Computed values

formula  space group  system  method  remark  me* [m₀]
rhombohedral tribarium tungstate (Ba3WO6)  R-3  +1.6% biaxial (0001) strain at constant perpendicular cell length  DFT-r2SCAN  -  1.03
monoclinic ordered In0.2Sc0.6Al0.2N  Cm  -  DFT-PBEsol  -  0.50
InGaB2N4  P3m1  -  DFT-PBE  -  0.30
monoclinic GeHf2N4  P21/m  -  DFT (LDA)  doubtful  0.46